[r²SCAN+rVV10] r-boron nitride in R3m, no. 160: B0 = 146 GPa; vs lab value: bulk modulus 33.4 GPa (rhombohedral, energy-dispersive XRD)